SnGeSe2, sheet, +2% biaxial strain in its plane
functional: PET-OMAD-S (machine-learned potential)
strain energy per atom: 5.962 meV/atom
mean normal membrane stress (tension positive): 1.038 N/m

rhombohedral ZrSn₃S₈ [R3̄m], (0001) biaxial strain, ε = +3%
functional: DFT-PBEsol
strain energy per atom: 10.20 meV/atom
avg. in-plane stress (+ = tension): 2.412 GPa

hexagonal perovskite RbNiCl₃, (0001) biaxial strain, ε = -0.75%
functional: SevenNet-l3i5 (machine-learned potential)
strain energy per atom: 0.393 meV/atom
avg. in-plane stress (+ = tension): -0.330 GPa

WMoS4 [P-6m2], +1.2% uniaxial strain along [11-20]
functional: GFN1-xTB (tight binding)
strain energy per atom: 1.248 meV/atom
σ (uniaxial, tension positive): 1.906 GPa

smithsonite (ZnCO₃) [R3̄c], (0001) biaxial strain, ε = +0.8%
functional: MACE-MPA-0 (machine-learned potential)
strain energy per atom: 0.989 meV/atom
avg. in-plane stress (+ = tension): 1.993 GPa

rhombohedral Zn₅S₃Se₂ [R3m], -1.2% [11̄00] uniaxial strain
functional: PET-OMat-S (machine-learned potential)
strain energy per atom: 0.795 meV/atom
σ (uniaxial, tension positive): -0.993 GPa

hexagonal MoCrS₄ [P6̄m2], (0001) biaxial strain, ε = +2.4%
functional: SevenNet-0+D3(BJ) (machine-learned potential)
strain energy per atom: 12.22 meV/atom
avg. in-plane stress (+ = tension): 4.625 GPa

trigonal PdAu₃Sn [P3m1], (0001) biaxial strain, ε = -1.5%
functional: DFT-r2SCAN
remark: doubtful
strain energy per atom: 3.483 meV/atom

rhombohedral Ge₇Si₃ [R3m], +4.5% [0001] uniaxial strain
functional: Tersoff (force field)
strain energy per atom: 20.95 meV/atom
σ (uniaxial, tension positive): 6.696 GPa

Sr2TiNbO6 [P4/mmm], -1.5% biaxial strain in the (001) plane
functional: PET-OMat-S (machine-learned potential)
strain energy per atom: 6.834 meV/atom
avg. in-plane stress (+ = tension): -5.824 GPa

A-La₂O₃, (112̄0) biaxial strain, ε = -1.5%
functional: DFT-PBE
strain energy per atom: 3.538 meV/atom
avg. in-plane stress (+ = tension): -2.259 GPa

orthorhombic WMo₂Si₆ [C222], (010) biaxial strain, ε = +0.75%
functional: DFT-PBEsol
strain energy per atom: 2.328 meV/atom
avg. in-plane stress (+ = tension): 3.832 GPa

tetragonal Ge₅SiN₈ [I4̄], strained +4.5% in shear between [100] and [001]
functional: MACE-MPA-0 (machine-learned potential)
strain energy per atom: 9.445 meV/atom
shear stress: 5.918 GPa

monoclinic InGa₇Se₄S₄ [Cm], +1% [010] uniaxial strain
functional: PET-OMAD-S+D3(BJ) (machine-learned potential)
strain energy per atom: 0.602 meV/atom
σ (uniaxial, tension positive): 0.856 GPa

zinc-blende SiGe, strained +3.38% in shear between [110] and [001]
functional: DFT-r2SCAN
strain energy per atom: 5.770 meV/atom
shear stress: 2.561 GPa

rhombohedral Ti₂Nb₃N₅ [R3̄m], (112̄0) biaxial strain, ε = -0.5%
functional: MACE-MPA-0 (machine-learned potential)
strain energy per atom: 0.735 meV/atom
avg. in-plane stress (+ = tension): -2.286 GPa

CoNi3Al4 [P4/mmm], +1.5% biaxial strain in the (001) plane, other dimensions held
functional: PET-OMat-S (machine-learned potential)
strain energy per atom: 5.435 meV/atom
avg. in-plane stress (+ = tension): 4.695 GPa

monoclinic GaAl₇As₈ [C2/m], -0.75% [100] uniaxial strain
functional: PET-OMAD-S (machine-learned potential)
strain energy per atom: 0.376 meV/atom
σ (uniaxial, tension positive): -0.882 GPa

rhombohedral Co₃NiAl₄ [R3], -1.5% [112̄0] uniaxial strain
functional: MEAM (force field)
strain energy per atom: -5.859 meV/atom
σ (uniaxial, tension positive): -0.132 GPa

rhombohedral Zn₅SSe₂Te₂ [R3m], +2.4% [112̄0] uniaxial strain
functional: PET-MAD-S 1.6 (machine-learned potential)
strain energy per atom: 3.013 meV/atom
σ (uniaxial, tension positive): 1.673 GPa

tetragonal Ba₂ZrTiO₆ [P4/mmm], uniaxial ε_[001] = +2%, ε⊥ = 0
functional: rigid-ion Morse (force field)
strain energy per atom: 4.843 meV/atom
σ (uniaxial, tension positive): 5.420 GPa

triclinic Sc₈InGaAl₂N₁₂ [P1̄], (001) biaxial strain, ε = -3%
functional: DFT-PBE
strain energy per atom: 31.74 meV/atom
avg. in-plane stress (+ = tension): -16.22 GPa

cubic SiSn [Fm3̄m], +1.5% (001) biaxial strain, out-of-plane dimension fixed
functional: MACE-MPA-0 (machine-learned potential)
strain energy per atom: 4.819 meV/atom
avg. in-plane stress (+ = tension): 2.197 GPa

Al2TiO5 [Cmc21], +1% uniaxial strain along [010]
functional: PET-MAD-S 1.6 (machine-learned potential)
strain energy per atom: 0.937 meV/atom
σ (uniaxial, tension positive): 2.885 GPa